{"compound": "BaFeCl4", "space_group": "I4_122", "method": "r2SCAN+U+rVV10", "hole effective mass along the c axis [m_e]": 13}